Relaxed structures from a DFT study of these cases:
- an O vacancy with 2 N in place of 2 O beside it near the interface of amorphous HfO2 on amorphous SiO2
- an O vacancy near the interface of amorphous HfO2 on amorphous SiO2

They can include metastable forms and reference structures, such as a clean host or a free molecule. Learned potentials proposed many of the starting structures, and made any amorphous part.

A periodic cell (Hf40N2O147Si35, charge +3, net moment 1 μB), relaxed in r2SCAN:
224
Lattice="11 0 0 0 11 0 0 0 24.3671" pbc="T T T"
Si 7.995 2.389 0.106
O 7.03 3.707 0.062
Hf 7.984 7.387 0.073
Hf 3.214 10.787 0.216
O 0.69 8.678 0.412
O 1.147 3.303 0.582
O 7.039 1.259 0.87
Hf 4.291 7.649 0.884
O 9.313 2.818 1.002
Hf 10.583 4.699 1.089
O 6.215 8.069 1.222
Hf 10.751 10.294 1.2
O 1.508 0.292 1.267
O 8.698 5.817 1.341
O 9.003 8.721 1.373
Hf 7.263 10.12 1.463
O 3.918 0.894 1.851
O 3.306 9.271 1.899
O 9.073 0.18 1.975
Hf 2.19 2.147 2.067
O 0.616 5.955 2.285
O 4.187 3.379 2.452
O 3.448 6.736 2.487
Hf 5.66 1.97 2.604
O 7.387 3.017 2.909
O 0.221 9.151 2.916
O 5.813 10.837 2.881
O 0.249 1.683 3.013
Hf 7.866 4.983 3.031
Hf 9.283 1.942 3.054
O 9.809 4.197 3.181
Hf 1.687 7.708 3.216
O 7.597 9.273 3.325
O 1.73 3.648 3.436
Hf 9.364 8.36 3.407
O 5.929 5.519 3.52
Hf 3.685 10.499 3.498
Hf 3.924 5.043 3.612
O 2.57 1.085 3.948
O 8.301 6.711 4.125
Hf 0.391 5.083 4.297
O 8.241 0.684 4.377
O 10.946 7.193 4.456
O 2.737 8.832 4.519
O 5.44 1.74 4.587
O 2.211 6.057 4.617
Hf 6.671 10.26 4.818
Hf 1.144 2.099 4.993
O 10.016 2.426 5.19
O 4.673 10.28 5.213
O 9.35 9.133 5.345
O 3.924 3.972 5.365
O 7.58 4.49 5.351
Hf 6.584 6.374 5.418
O 6.175 8.326 5.393
O 4.55 6.383 5.629
O 0.332 0.27 5.71
O 1.276 3.978 5.866
O 10.162 5.371 5.978
Hf 9.254 0.442 6.096
Hf 4.16 8.452 6.147
Hf 4.517 2.242 6.265
Hf 9.898 7.393 6.254
Hf 9.009 3.731 6.453
O 2.499 1.728 6.619
Hf 2.769 5.25 6.594
O 7.358 10.721 6.694
O 8.023 6.809 7
O 8.428 1.924 7.199
Hf 0.902 10.145 7.211
O 0.442 8.116 7.322
O 2.855 9.839 7.319
O 4.957 0.636 7.517
O 3.09 7.124 7.453
O 5.957 2.93 7.603
O 9.886 10.41 7.82
O 5.115 8.761 7.936
O 3.428 3.811 8.004
O 0.062 3.021 8.143
Hf 6.842 1.006 8.211
O 1.205 5.593 8.168
O 8.903 4.428 8.363
O 5.673 5.795 8.358
Hf 1.911 2.306 8.479
O 1.019 0.44 8.767
Hf 7.689 6.041 8.871
Hf 4.066 10.456 8.926
Hf 1.788 7.418 8.986
Hf 5.157 3.948 9.219
Hf 10.801 4.633 9.251
Hf 4.895 7.46 9.419
O 3.415 1.401 9.542
O 9.589 6.522 9.633
O 6.152 10.481 9.564
O 8.487 1.107 9.71
O 3.22 8.701 9.696
O 0.461 8.918 9.846
Hf 10.182 10.856 9.78
O 6.963 7.609 9.894
O 3.43 6.145 10.005
O 6.006 2.193 10.118
O 6.987 4.56 10.167
O 1.428 3.611 10.335
Hf 7.983 2.849 10.677
O 9.086 9.324 10.737
O 0.962 6.399 10.792
O 9.841 3.717 10.943
Hf 10.376 7.721 10.928
O 4.043 3.788 11.031
Hf 7.067 9.416 10.972
O 10.848 0.926 11.29
O 4.038 10.701 11.305
Hf 4.226 1.77 11.443
O 5.149 8.386 11.383
Hf 2.602 5.161 11.554
Hf 0.358 2.699 11.836
Si 4.165 9.387 12.225
O 7.249 10.848 12.318
O 2.384 1.832 12.409
O 7.855 2.417 12.549
O 2.738 8.877 12.828
O 5.412 1.628 13
O 1.12 4.367 12.975
O 9.964 7.265 13.026
N 7.39 8.167 13.011
O 3.553 5.995 13.108
Si 6.957 1.198 13.161
O 5.083 9.687 13.567
O 7.837 5.566 13.804
Si 8.451 7.05 13.752
Si 1.866 1.44 13.918
O 0.471 2.306 13.963
O 1.528 10.879 14.047
Si 6.184 8.701 14.194
Si 2.05 9.373 14.225
O 9.733 3.956 14.492
Si 0.41 4.101 14.517
Si 4.398 6.043 14.473
Si 10.86 7.145 14.545
O 5.529 7.261 14.535
O 0.74 8.457 14.524
O 7.409 0.994 14.699
O 5.133 4.597 14.675
O 0.555 5.788 14.817
O 2.939 1.967 14.964
Si 8.402 4.62 15.017
O 7.197 9.427 15.232
N 9.261 7.176 15.33
O 3.086 9.265 15.434
O 3.555 6.289 15.847
Si 7.81 10.873 15.768
O 7.283 3.865 15.859
O 0.849 3.748 16.042
Si 5.635 3.854 16.035
O 8.965 5.932 16.11
O 9.405 10.934 16.085
O 5.11 2.343 16.265
Si 3.574 1.858 16.454
O 0.539 1.273 16.938
Si 3.486 9.807 16.905
O 3.294 0.389 17.003
O 7.145 0.139 17.199
O 5.057 9.65 17.15
Si 1.117 2.773 17.297
O 5.04 4.68 17.3
Si 4.193 6.074 17.334
Si 10.133 0.589 17.4
O 2.727 2.791 17.465
O 5.325 7.169 17.669
Si 9.035 5.876 17.884
O 2.617 8.967 17.949
O 9.275 1.784 18.11
O 9.13 4.319 18.118
Si 6.229 10.187 18.109
O 3.045 6.346 18.44
O 7.644 6.357 18.409
O 10.255 6.763 18.37
O 10.318 10.463 18.54
O 7.017 8.87 18.63
O 0.399 3.238 18.674
Si 6.465 7.365 18.787
Si 9.801 3.079 18.93
Si 2.673 7.814 19.083
O 5.815 0.065 19.392
O 1.227 7.731 19.725
Si 10.696 7.324 19.854
Si 9.802 10.221 20.066
O 3.745 8.309 20.197
O 5.978 6.995 20.275
O 9.826 8.619 20.269
O 8.306 10.767 20.309
O 9.429 3.041 20.498
Si 6.861 0.444 20.576
O 7.037 2.038 20.679
O 10.458 6.179 20.98
O 10.799 10.995 21.084
Si 4.732 7.488 21.195
Si 8.155 2.871 21.502
O 3.86 6.252 21.744
O 7.581 4.322 21.905
O 6.218 10.916 21.949
O 5.356 8.443 22.357
O 0.985 7.534 22.486
Si 0.335 0.369 22.558
O 0.886 1.91 22.583
Si 10.627 6.583 22.564
O 2.48 4.138 22.79
O 5.075 4.194 22.783
O 8.452 2.095 22.922
Si 3.769 5.139 22.933
O 1.639 10.315 22.878
Si 6.061 9.749 23.022
O 9.354 7.415 23.057
Si 6.582 4.63 23.154
Si 1.538 8.695 23.431
Si 1.872 2.821 23.508
O 10.787 5.358 23.619
O 6.685 6.167 23.566
O 10.326 0.031 23.744
O 3.113 8.664 23.827
O 7.46 9.396 23.772
O 2.999 1.807 24.097
O 3.818 5.96 24.319
O 5.18 10.295 24.286

A periodic cell (Hf40N2O147Si35, charge +1, net moment 1 μB), relaxed in r2SCAN:
224
Lattice="11 0 0 0 11 0 0 0 24.3671" pbc="T T T"
O 7.034 3.69 0.092
Hf 8.037 7.365 0.108
Si 7.989 2.366 0.179
Hf 3.27 10.767 0.226
O 0.756 8.69 0.466
O 1.198 3.268 0.572
O 7.022 1.247 0.929
Hf 4.334 7.624 0.896
O 9.319 2.804 1.053
Hf 10.613 4.649 1.122
O 6.255 8.022 1.243
O 1.57 0.274 1.271
Hf 10.789 10.313 1.254
O 8.735 5.792 1.381
O 9.037 8.711 1.396
Hf 7.272 10.095 1.481
O 3.95 0.887 1.866
O 3.364 9.261 1.898
O 9.067 0.162 1.971
Hf 2.209 2.119 2.087
O 0.638 5.922 2.292
O 4.189 3.373 2.499
O 3.461 6.712 2.476
Hf 5.664 1.955 2.655
O 7.395 3.001 2.942
O 0.237 9.14 2.946
O 5.824 10.809 2.904
O 0.242 1.581 2.987
Hf 9.291 1.91 3.089
Hf 7.898 4.959 3.078
O 9.83 4.162 3.209
Hf 1.688 7.674 3.214
O 7.604 9.238 3.33
O 1.659 3.578 3.438
Hf 9.377 8.335 3.424
O 5.967 5.509 3.538
Hf 3.704 10.474 3.508
Hf 3.976 5.06 3.655
O 2.58 1.058 3.957
O 8.326 6.69 4.162
Hf 0.401 5.053 4.319
O 8.243 0.643 4.38
O 10.959 7.167 4.456
O 2.748 8.802 4.499
O 5.434 1.711 4.62
O 2.223 6.028 4.604
Hf 6.68 10.216 4.839
Hf 1.152 2.059 5.011
O 10.031 2.383 5.19
O 4.684 10.239 5.215
O 9.353 9.107 5.346
O 3.903 3.931 5.355
O 7.623 4.465 5.369
O 6.183 8.28 5.388
Hf 6.606 6.339 5.468
O 4.559 6.334 5.602
O 0.339 0.223 5.694
O 1.274 3.952 5.863
O 10.177 5.351 5.997
Hf 9.26 0.396 6.104
Hf 4.157 8.416 6.149
Hf 4.5 2.22 6.303
Hf 9.909 7.366 6.267
Hf 9.044 3.686 6.497
O 2.472 1.709 6.639
Hf 2.76 5.212 6.612
O 7.366 10.674 6.701
O 8.042 6.8 7.003
O 8.422 1.882 7.179
Hf 0.929 10.116 7.207
O 0.457 8.09 7.312
O 2.875 9.813 7.285
O 3.077 7.095 7.417
O 4.963 0.602 7.503
O 5.959 2.908 7.586
O 9.893 10.366 7.8
O 5.129 8.725 7.905
O 3.43 3.777 7.986
O 0.038 3.022 8.105
Hf 6.836 0.962 8.239
O 1.218 5.556 8.151
O 5.694 5.782 8.298
O 8.878 4.382 8.384
Hf 1.876 2.283 8.524
O 1.015 0.42 8.735
Hf 7.694 6.032 8.882
Hf 4.099 10.433 8.94
Hf 1.793 7.388 8.989
Hf 5.168 3.943 9.199
Hf 10.8 4.617 9.269
Hf 4.918 7.447 9.406
O 3.427 1.387 9.497
O 9.617 6.506 9.562
O 3.224 8.674 9.646
O 6.134 10.452 9.568
O 8.495 1.116 9.678
O 0.485 8.891 9.839
Hf 10.159 10.84 9.758
O 6.984 7.603 9.863
O 3.444 6.122 9.981
O 6.01 2.19 10.08
O 6.962 4.57 10.168
O 1.387 3.603 10.341
Hf 7.976 2.859 10.67
O 0.96 6.355 10.747
O 9.099 9.309 10.712
O 9.809 3.742 10.942
Hf 10.363 7.693 10.906
O 4.049 3.776 10.964
O 10.883 0.981 11.148
Hf 7.101 9.369 11.102
O 5.144 8.386 11.299
O 3.961 10.692 11.256
Hf 4.213 1.764 11.415
Hf 2.587 5.117 11.517
Hf 0.275 2.693 11.941
O 7.239 0.015 12.151
Si 4.179 9.372 12.158
O 2.392 1.992 12.334
O 7.823 2.511 12.552
O 2.831 8.721 12.784
O 9.973 7.211 12.914
O 5.378 1.678 12.98
N 7.405 8.284 12.985
Si 6.933 1.262 13.122
O 1.069 4.393 13.073
O 3.515 5.934 13.056
O 5.112 9.739 13.452
Si 1.895 1.479 13.829
O 0.36 1.929 13.801
Si 8.428 7.258 13.767
O 2.063 10.902 13.912
O 7.869 5.777 14.08
Si 6.181 8.701 14.117
Si 2.209 9.344 14.155
O 9.74 4.074 14.334
O 0.735 8.71 14.297
Si 4.373 6.048 14.417
Si 0.316 4.515 14.544
O 5.39 7.325 14.464
Si 10.768 7.47 14.463
O 7.372 0.964 14.639
O 5.126 4.614 14.615
O 2.829 2.22 14.889
O 0.484 6.119 14.854
Si 8.454 4.677 15.143
N 9.26 7.807 15.212
O 6.931 9.469 15.344
O 3.095 9.102 15.47
O 7.252 3.762 15.74
O 3.495 6.231 15.786
Si 7.642 10.878 15.787
O 0.788 3.847 15.926
Si 5.63 3.861 15.968
O 4.991 2.388 16.247
O 9.227 10.939 16.18
Si 3.439 1.937 16.359
O 9.15 5.411 16.405
O 3.091 0.413 16.729
O 0.347 1.382 16.879
Si 3.347 9.84 16.896
O 6.944 0.288 17.18
Si 0.966 2.867 17.201
O 5.08 4.739 17.237
Si 4.195 6.114 17.25
Si 9.999 0.644 17.429
O 2.571 2.797 17.428
O 4.85 9.788 17.389
O 5.285 7.268 17.543
Si 8.972 5.717 17.979
O 2.447 9.037 17.964
O 9.17 1.819 18.207
O 7.637 6.52 18.219
Si 6.134 10.312 18.16
O 3.057 6.401 18.374
O 10.237 6.576 18.476
O 0.236 3.388 18.557
Si 6.446 7.457 18.648
O 6.956 8.987 18.593
O 10.309 10.534 18.571
O 8.798 4.342 18.789
Si 2.627 7.837 19.047
Si 9.725 3.07 19.086
O 5.832 0.155 19.497
O 1.223 7.649 19.759
Si 10.685 7.242 19.874
O 5.956 7.04 20.14
Si 9.827 10.188 20.083
O 3.707 8.331 20.166
O 9.845 8.581 20.239
O 8.336 10.732 20.393
Si 6.917 0.461 20.649
O 9.626 2.8 20.691
O 7.131 2.05 20.762
O 10.478 6.153 21.066
Si 4.745 7.509 21.11
O 10.851 10.912 21.123
Si 8.286 2.8 21.608
O 3.918 6.257 21.709
O 7.759 4.278 21.988
O 6.266 10.95 22.03
O 5.396 8.457 22.279
Si 0.395 0.337 22.574
O 0.959 1.876 22.582
Si 10.679 6.57 22.622
O 1.049 7.497 22.551
O 5.174 4.206 22.71
O 2.57 4.115 22.792
Si 3.855 5.137 22.892
O 1.702 10.29 22.904
O 8.477 2.008 23.031
Si 6.101 9.717 23.023
O 9.436 7.436 23.131
Si 6.671 4.614 23.152
Si 1.946 2.796 23.504
O 6.772 6.153 23.549
Si 1.589 8.678 23.474
O 10.82 5.335 23.67
O 10.4 0.019 23.78
O 3.17 8.637 23.84
O 7.491 9.351 23.784
O 3.074 1.778 24.081
O 3.916 5.942 24.289
O 5.231 10.231 24.316

A periodic cell (Hf40N2O147Si35, charge +2, net moment 2 μB), relaxed in r2SCAN:
224
Lattice="11 0 0 0 11 0 0 0 24.3671" pbc="T T T"
O 7.027 3.687 0.102
Hf 8.025 7.368 0.083
Si 7.985 2.364 0.175
Hf 3.245 10.76 0.23
O 0.742 8.666 0.443
O 1.173 3.272 0.57
O 7.022 1.242 0.934
Hf 4.326 7.621 0.888
O 9.316 2.806 1.044
Hf 10.608 4.668 1.112
O 6.248 8.031 1.238
Hf 10.773 10.285 1.216
O 1.541 0.27 1.281
O 8.727 5.793 1.354
O 9.028 8.709 1.387
Hf 7.27 10.092 1.476
O 3.94 0.876 1.862
O 3.334 9.25 1.908
O 9.083 0.166 1.971
Hf 2.211 2.128 2.068
O 0.629 5.944 2.293
O 4.196 3.361 2.461
O 3.455 6.711 2.473
Hf 5.671 1.949 2.629
O 7.398 3 2.934
O 0.235 9.142 2.933
O 5.817 10.807 2.899
O 0.26 1.653 3.008
Hf 7.882 4.965 3.041
Hf 9.296 1.922 3.074
O 9.824 4.183 3.204
Hf 1.698 7.694 3.208
O 7.61 9.255 3.332
O 1.723 3.631 3.424
Hf 9.378 8.344 3.418
O 5.942 5.502 3.519
Hf 3.696 10.481 3.507
Hf 3.94 5.032 3.613
O 2.586 1.076 3.953
O 8.31 6.697 4.125
Hf 0.401 5.075 4.308
O 8.249 0.657 4.378
O 10.955 7.181 4.465
O 2.747 8.813 4.516
O 5.453 1.718 4.607
O 2.223 6.048 4.608
Hf 6.678 10.239 4.829
Hf 1.154 2.085 4.992
O 10.026 2.401 5.189
O 4.68 10.263 5.22
O 3.924 3.957 5.353
O 7.601 4.479 5.354
Hf 6.594 6.356 5.423
O 6.181 8.306 5.388
O 9.357 9.118 5.351
O 4.557 6.365 5.618
O 0.343 0.251 5.701
O 1.286 3.968 5.854
O 10.175 5.363 5.996
Hf 9.264 0.418 6.098
Hf 4.167 8.438 6.148
Hf 4.515 2.237 6.272
Hf 9.912 7.384 6.269
Hf 9.027 3.711 6.463
O 2.494 1.721 6.62
Hf 2.777 5.248 6.591
O 7.368 10.7 6.698
O 8.028 6.804 6.988
O 8.431 1.907 7.184
Hf 0.919 10.144 7.213
O 0.46 8.118 7.318
O 2.869 9.838 7.31
O 3.098 7.122 7.44
O 4.968 0.629 7.505
O 5.962 2.932 7.583
O 9.898 10.396 7.815
O 5.128 8.756 7.926
O 3.43 3.807 7.985
O 0.05 3.033 8.095
O 1.22 5.591 8.137
Hf 6.847 1.002 8.209
O 5.675 5.799 8.326
O 8.878 4.398 8.368
Hf 1.898 2.312 8.481
O 1.019 0.448 8.76
Hf 7.687 6.036 8.859
Hf 4.082 10.461 8.923
Hf 1.797 7.417 8.985
Hf 5.159 3.953 9.202
Hf 10.803 4.641 9.224
Hf 4.902 7.461 9.412
O 3.423 1.417 9.509
O 9.609 6.529 9.544
O 6.164 10.478 9.547
O 8.495 1.108 9.69
O 3.229 8.706 9.678
O 0.476 8.918 9.849
Hf 10.187 10.85 9.778
O 6.976 7.6 9.885
O 3.428 6.154 9.988
O 6.01 2.2 10.084
O 6.966 4.577 10.162
O 1.407 3.609 10.306
Hf 7.986 2.865 10.643
O 0.952 6.378 10.74
O 9.092 9.317 10.714
O 9.83 3.744 10.907
Hf 10.36 7.698 10.898
O 4.04 3.803 10.996
Hf 7.083 9.416 10.975
O 4.048 10.726 11.244
O 10.85 0.943 11.262
O 5.165 8.408 11.348
Hf 4.215 1.794 11.423
Hf 2.579 5.159 11.536
Hf 0.316 2.72 11.841
Si 4.19 9.422 12.176
O 7.26 10.877 12.276
O 2.381 1.891 12.371
O 7.86 2.424 12.502
O 2.78 8.902 12.77
O 9.941 7.202 12.917
O 5.414 1.65 12.962
O 1.091 4.403 12.957
N 7.369 8.233 13.016
Si 6.96 1.22 13.133
O 3.512 6.008 13.07
O 5.082 9.757 13.517
Si 8.48 7.185 13.82
Si 1.854 1.501 13.884
O 0.429 2.292 13.904
O 7.838 5.738 14.047
O 1.623 10.925 14.009
Si 6.138 8.738 14.183
Si 2.111 9.41 14.167
O 9.672 3.985 14.33
O 0.796 8.509 14.341
Si 4.356 6.061 14.44
Si 0.312 4.211 14.476
O 5.437 7.316 14.473
Si 10.829 7.276 14.488
O 5.081 4.614 14.632
O 7.397 1 14.665
O 0.457 5.881 14.776
O 2.889 2.088 14.933
Si 8.437 4.644 15.138
N 9.333 7.718 15.239
O 7.072 9.477 15.274
O 3.09 9.263 15.423
O 7.225 3.761 15.743
O 3.508 6.301 15.811
Si 7.736 10.908 15.784
O 0.756 3.793 15.98
Si 5.611 3.86 15.983
O 9.321 10.965 16.139
O 5.02 2.376 16.277
Si 3.476 1.921 16.437
O 9.104 5.448 16.372
O 3.145 0.433 16.925
O 0.435 1.339 16.941
Si 3.402 9.854 16.903
O 7.044 0.238 17.192
O 5.054 4.734 17.245
O 4.955 9.761 17.232
Si 1.002 2.849 17.261
Si 4.183 6.112 17.286
Si 10.063 0.619 17.443
O 2.614 2.845 17.447
O 5.278 7.251 17.6
O 2.541 8.994 17.945
Si 8.973 5.704 17.968
Si 6.172 10.272 18.13
O 9.221 1.792 18.205
O 7.628 6.473 18.261
O 3.041 6.367 18.406
O 10.235 6.571 18.454
O 0.279 3.35 18.624
O 6.966 8.949 18.608
O 10.303 10.477 18.561
O 8.832 4.305 18.734
Si 6.45 7.423 18.697
Si 9.749 3.045 19.098
Si 2.637 7.819 19.062
O 5.821 0.128 19.446
O 1.204 7.687 19.726
Si 10.678 7.237 19.857
Si 9.808 10.164 20.078
O 5.963 7.023 20.189
O 3.708 8.309 20.189
O 9.815 8.558 20.241
O 8.32 10.722 20.371
Si 6.892 0.439 20.62
O 7.102 2.027 20.745
O 9.598 2.789 20.697
O 10.486 6.141 21.044
Si 4.738 7.489 21.143
O 10.838 10.899 21.105
Si 8.249 2.781 21.601
O 3.9 6.237 21.722
O 7.723 4.26 21.982
O 6.228 10.917 21.99
O 5.377 8.43 22.32
O 1.043 7.5 22.52
Si 0.38 0.33 22.556
O 0.943 1.868 22.574
Si 10.675 6.568 22.601
O 5.152 4.187 22.733
O 2.548 4.107 22.794
Si 3.836 5.121 22.906
O 1.69 10.287 22.898
O 8.445 1.993 23.025
Si 6.08 9.715 23.023
O 9.425 7.429 23.106
Si 6.651 4.603 23.157
Si 1.917 2.793 23.503
O 6.756 6.144 23.55
Si 1.581 8.67 23.455
O 10.823 5.343 23.659
O 10.38 0.008 23.755
O 3.157 8.636 23.841
O 7.478 9.363 23.778
O 3.039 1.781 24.106
O 3.899 5.933 24.3
O 5.211 10.244 24.31

A periodic cell (Hf40N2O147Si35, charge -1, net moment 1 μB), relaxed in r2SCAN:
224
Lattice="11 0 0 0 11 0 0 0 24.3671" pbc="T T T"
O 7.005 3.708 0.051
Hf 8.01 7.368 0.146
Si 7.941 2.38 0.173
Hf 3.307 10.809 0.212
O 1.167 3.279 0.551
O 0.8 8.784 0.63
O 6.973 1.288 0.939
Hf 4.301 7.634 0.879
O 9.266 2.806 1.049
Hf 10.547 4.625 1.154
O 6.216 8.032 1.184
O 1.636 0.322 1.251
O 8.998 8.734 1.395
Hf 10.803 10.492 1.422
O 8.67 5.854 1.495
Hf 7.223 10.12 1.474
O 3.976 0.946 1.852
O 3.458 9.337 1.858
O 8.954 0.166 1.993
Hf 2.223 2.153 2.058
O 0.607 5.905 2.257
O 4.121 3.428 2.521
O 3.414 6.757 2.454
Hf 5.621 2.003 2.722
O 0.1 1.381 2.869
O 5.813 10.845 2.944
O 7.341 3.063 2.979
O 0.156 9.21 3.017
Hf 9.186 1.913 3.114
O 9.779 4.145 3.208
Hf 1.594 7.694 3.187
Hf 7.868 5.026 3.258
O 7.481 9.149 3.286
O 1.445 3.48 3.368
Hf 9.296 8.337 3.4
Hf 3.707 10.501 3.495
O 5.953 5.557 3.648
Hf 3.99 5.151 3.678
O 2.503 1.047 3.893
Hf 0.356 5.035 4.298
O 8.353 6.719 4.343
O 8.138 0.625 4.377
O 10.913 7.171 4.384
O 2.72 8.814 4.429
O 5.31 1.757 4.649
O 2.162 6.027 4.551
Hf 6.661 10.108 4.864
Hf 1.086 2.013 4.979
O 9.96 2.347 5.146
O 4.671 10.206 5.208
O 3.838 3.932 5.306
O 9.209 9.149 5.307
O 7.614 4.477 5.459
O 6.138 8.188 5.478
O 4.436 6.335 5.566
O 0.241 0.21 5.68
O 1.242 3.91 5.769
Hf 6.499 6.243 5.799
O 10.131 5.342 5.952
Hf 9.155 0.381 6.111
Hf 4.09 8.421 6.143
Hf 9.802 7.352 6.18
Hf 4.426 2.274 6.373
O 2.389 1.668 6.599
Hf 9.092 3.651 6.577
Hf 2.706 5.208 6.565
O 7.27 10.683 6.715
O 8.078 6.851 7.096
O 8.331 1.888 7.161
O 0.362 8.173 7.175
Hf 0.821 10.2 7.247
O 2.74 9.75 7.32
O 3.123 7.055 7.444
O 4.847 0.61 7.517
O 5.852 2.941 7.657
O 1.102 5.623 7.845
O 9.799 10.398 7.824
O 10.974 3.086 7.922
O 3.359 3.771 7.937
O 5.046 8.8 7.873
O 5.811 5.831 8.022
Hf 6.726 1.002 8.258
O 8.816 4.356 8.441
Hf 1.806 2.28 8.498
Hf 1.623 7.492 8.733
O 0.879 0.494 8.784
Hf 7.744 6.088 8.983
Hf 4.048 10.41 8.987
Hf 10.816 4.677 9.185
Hf 5.015 4.077 9.326
Hf 4.859 7.449 9.352
O 3.325 1.375 9.51
O 6.074 10.5 9.547
O 9.675 6.496 9.575
O 3.132 8.563 9.621
O 8.418 1.161 9.676
O 6.888 7.67 9.775
O 0.443 8.936 9.778
Hf 10.075 10.79 9.83
O 3.817 5.851 9.969
O 5.909 2.274 10.126
O 1.322 3.498 10.179
O 6.838 4.663 10.177
O 1.044 6.192 10.245
Hf 7.932 2.931 10.611
O 9.106 9.223 10.709
O 9.825 3.729 10.883
O 3.87 3.738 11.113
Hf 10.558 7.598 11.06
Hf 7.112 9.339 11.07
O 4.002 10.708 11.237
O 10.741 0.908 11.301
O 5.033 8.411 11.251
Hf 4.17 1.779 11.447
Hf 2.531 5.392 11.643
Hf 0.319 2.683 11.79
O 7.282 10.993 12.124
Si 4.217 9.435 12.216
O 2.309 1.741 12.407
O 1.249 7.031 12.389
O 7.788 2.523 12.475
N 7.277 8.157 12.781
O 1.155 4.326 12.884
Si 8.343 6.883 12.94
O 2.812 9.073 12.901
O 5.388 1.632 12.986
Si 6.957 1.245 13.074
O 3.658 6.064 13.114
N 9.912 7.434 13.083
O 5.235 9.715 13.466
Si 0.404 7.105 13.795
Si 1.77 1.434 13.925
O 0.404 2.339 13.928
O 7.825 5.826 14.074
Si 6.328 8.646 14.068
O 1.379 10.898 14.135
Si 2.071 9.447 14.291
O 9.661 4.027 14.367
Si 0.313 4.174 14.461
Si 4.464 6.128 14.501
O 7.478 0.959 14.584
O 5.503 7.367 14.63
O 5.138 4.653 14.684
O 0.505 5.808 14.717
O 0.95 8.371 14.653
O 2.867 1.929 14.977
Si 8.472 4.803 15.144
O 7.255 9.392 15.203
O 3.16 9.503 15.467
Si 7.819 10.846 15.687
O 7.3 3.87 15.818
O 3.578 6.325 15.873
O 0.718 3.766 16.002
Si 5.685 3.901 16.012
O 9.391 10.942 16.14
O 5.068 2.411 16.238
O 9.107 5.654 16.372
Si 3.539 1.935 16.452
O 0.515 1.302 16.973
Si 3.476 9.922 16.975
O 7.087 0.192 17.088
O 3.333 0.509 17.156
Si 1.048 2.837 17.258
O 5.087 4.714 17.306
Si 4.266 6.123 17.329
O 5.015 9.665 17.278
Si 10.124 0.592 17.439
O 2.662 2.904 17.412
O 5.428 7.189 17.665
Si 9.077 5.739 17.971
O 2.573 9.047 17.983
Si 6.259 10.249 18.076
O 9.274 1.76 18.207
O 3.134 6.426 18.457
O 7.791 6.491 18.509
O 10.371 6.547 18.499
O 8.94 4.287 18.64
O 7.071 8.957 18.62
O 10.371 10.476 18.594
O 0.358 3.287 18.664
Si 6.559 7.431 18.775
Si 9.806 3.024 19.08
Si 2.696 7.871 19.09
O 5.902 0.145 19.371
O 1.286 7.709 19.809
Si 10.758 7.241 19.9
Si 9.854 10.163 20.102
O 3.766 8.386 20.21
O 6.016 7.089 20.266
O 9.874 8.557 20.259
O 8.363 10.722 20.367
Si 6.929 0.432 20.579
O 7.118 2.02 20.73
O 9.602 2.803 20.683
O 10.548 6.164 21.103
Si 4.755 7.533 21.174
O 10.819 10.897 21.189
Si 8.254 2.788 21.589
O 3.883 6.279 21.703
O 7.713 4.268 21.938
O 6.239 10.88 21.923
O 5.362 8.439 22.389
Si 0.361 0.347 22.64
O 0.932 1.884 22.583
O 5.144 4.228 22.676
Si 10.639 6.588 22.67
O 0.994 7.533 22.689
O 2.529 4.137 22.762
Si 3.821 5.148 22.878
O 8.432 2.008 23.019
Si 6.114 9.732 23.02
O 1.669 10.308 22.955
Si 6.647 4.628 23.118
O 9.377 7.45 23.122
Si 1.92 2.816 23.491
O 6.771 6.16 23.522
Si 1.548 8.725 23.59
O 10.723 5.336 23.701
O 7.5 9.382 23.778
O 10.4 0.064 23.878
O 3.152 8.67 23.85
O 3.08 1.826 24.048
O 3.883 5.94 24.277
O 5.268 10.326 24.287
